Computed values

crystal; case; method; remark; result
a-HfO2 with F coverage of 6.7 nm⁻²; F atom (bonded to Hf of the surface) of reacted F2 (split into 2 × F (on Hf)), coverage 0.84 per nm²; r²SCAN ΔSCF on r²SCAN+rVV10 geometries; "its lab check passed, but had no case like this; one small patch, and a learned potential made the glass; the surface is metastable, as it has a lower form; other products may be lower"; F 1s core ionization energy (relative to the vacuum level of the surface with no adsorbate, calibrated using one experimental peak) 689.14 eV
V_Si near the SiO2/Si0.75Ge0.25(001) interface (Si0.75Ge0.25 pseudomorphic to Si); 3.5 Å into the Si0.75Ge0.25 from interface 1, at a site bonded to 1 Ge + 3 Si; TASK; "one site in one model; one charge is only metastable; the defect moves or rebonds away from this site; a nearby site is lower; a lower state of another sort isn't counted; the same calculation in HSE06 missed its lab check"; E(+2/+1) − E_V, with E_V of Si0.75Ge0.25 -0.08 eV